First-principles data

| compound | space group | system | theory | remark | result |
|---|---|---|---|---|---|
| Na2NiZnO4 | P2/m | -1.2% uniaxial strain along [100] | DFT-PBEsol | - | N(E) within ~0.2 eV of EF 0.387 states/eV per atom; E_strained − E_unstrained 0.896 meV/atom; uniaxial stress (+ tensile, − compressive) -2.268 GPa |
| SnGeO4 | I-4m2 | -2.4% biaxial strain in the (001) plane | DFT-r2SCAN | - | a 3.771 Å; length of lattice vector c 9.965 Å; density 5.984 g/cm^3; mean distance to the closest neighbouring atom 1.913 Å; shortest Ge–X distance (X in the first shell) 1.886 Å; longest Ge bond length in the first coordination shell 1.920 Å |
| BaCaBiTaO6 | R3 | - | DFT-PBEsol | - | bulk modulus B0 118 GPa |
| MgCd7SSe7 | P3m1 | -1.5% biaxial strain in the (0001) plane, other dimensions held | DFT-PBEsol | - | calculated lowest direct bandgap 0.696 eV |
| Ba4Cd2Sb3P | Cm | - | r2SCAN+rVV10 | - | mh* (harmonic average over directions) 0.393 m_e |
| Zn3Hg2Te5 | R3m | - | PBEsol+D3(BJ) | doubtful: the gap is so narrow that the bands may be inverted | me* 0.03 m_e |
| Rb2Zn2OSe2 | C2/m | - | DFT-PBEsol | - | calculated lowest direct bandgap 1.884 eV |
| Sn3SbO4F3 | R3 | - | r2SCAN+rVV10 | doubtful | me* 1.67 m_e |
| Rh3Ag2Sb | P-3m1 | +2.4% biaxial strain in the (0001) plane | r2SCAN+SOC | - | N(E) within ~0.2 eV of EF 0.860 states/eV per atom; E_strained − E_unstrained 17.59 meV/atom; mean in-plane stress σ∥ (positive = tensile) 7.144 GPa |
| SnGe6Si | P3m1 | - | DFT (LDA) | without LO-TO splitting | highest phonon wavenumber at q = 0 (without LO–TO splitting) 370 cm^-1 |
| ScTaAl4 | F-43m | - | PET-MAD-S 1.6 (machine-learned potential) | - | Voigt–Reuss–Hill shear modulus 97.98 GPa; E_Hill 234.7 GPa; elastic stiffness coefficient c11 263.9 GPa; elastic stiffness coefficient c12 62.00 GPa; elastic stiffness coefficient c44 96.03 GPa; ν_VRH 0.198 |
| W2MoSi6 | C222 | - | DFT-r2SCAN | - | a 4.582 Å; b 7.941 Å; length of lattice vector c 6.600 Å; density 8.742 g/cm^3; mean distance to the closest neighbouring atom 2.559 Å |
| NiPtCu8 | P4/m | - | DFT-PBEsol | - | vL (polycrystal) 4.957 km/s; polycrystalline shear wave velocity 2.375 km/s; Debye temperature ΘD from the average sound velocity 350.9 K |
| Mg3ZnSe4 | Amm2 | +2% biaxial strain in the (010) plane, other dimensions held | CHGNet 0.3.0 (machine-learned potential) | - | E_strained − E_unstrained 6.514 meV/atom; mean in-plane stress σ∥ (positive = tensile) 1.818 GPa |
| Pt | Fm-3m | +1% biaxial strain in the (110) plane, other dimensions held | EAM (force field) | - | E_strained − E_unstrained 5.485 meV/atom; mean in-plane stress σ∥ (positive = tensile) 5.636 GPa |
| Pb3Ga2O6 | I4/mmm | - | DFT (LDA) | - | me* 0.37 m_e |